DFT results

With PBEsol, we obtain for a neutral vacant oxygen site (4-fold site) in cadmium pyrotantalate in Fd3̄m (44-atom supercell, elemental reference states) an energy of formation of 3.72 eV.
Calculations on a bismuth-for-tin substitution in ordered Ge₁.₅Sn₁.₅N₄ in R3̄m (sublattice concentration 1/6) with PBEsol yield a substitutional energy of 3.08 eV.
Calculations on N substituting for O (next to 2 Nb and 1 Ru) in RuNbO4 in Cmmm (1 in 16) with PW91 (remark: doubtful: it includes the strain energy of another functional's geometry) yield a substitutional energy of 2.49 eV.
Calculations on a 2D slab of Ga₆SSe₃Te₂ with LDA (remark: doubtful: it includes the strain energy of another functional's geometry) yield an enthalpy of mixing from the two-dimensional end members Ga₂TeSe and Ga₂SSe of the same structure type of -10.37 meV per atom.
With HSE06@PBE, we obtain for the (100) surface of GeO₈SiSn₂ in Cmm2 (slab thickness = 9.6 Å) an ionization energy of 8.34 eV.
With PW91, we obtain for ZrTiLi2 in Imma a polycrystalline longitudinal sound velocity of 4.178 km s⁻¹, a transverse sound velocity v_t of the polycrystalline aggregate of 2.309 km s⁻¹ and a Debye temperature Θ_D from the average sound velocity of 282.0 K.
With PBEsol, we obtain for a neutral native zinc interstitial in P₂SrZn₂ in P3̄m1 (30 atoms per supercell) a calculated HOMO-LUMO gap of 0.000 eV.
With r2SCAN, we obtain for ordered Sb₂Se₂.₅S₀.₅ in Pmn2₁ (remark: doubtful: it includes the strain energy of another functional's geometry) an enthalpy of mixing ΔH_mix from the Pnma end members Sb₂Se₃ and Sb₂S₃ of 0.803 meV per atom.